{"compound": "second transition state in the aqueous cleavage of the Si-Sb bond of SiH2(OH)-SbH2 (a cluster model of antimony-doped silicon) by water (helped by NH3)", "system": "3 further explicit waters, etchant at 1 mol/L, associative path; at this point: Si-Sb breaks", "method": "B3LYP-D4/C-PCM", "Si-Sb bond distance (bond to the leaving group) [Å]": 2.771, "imaginary frequency (absolute value) [cm⁻¹]": 88}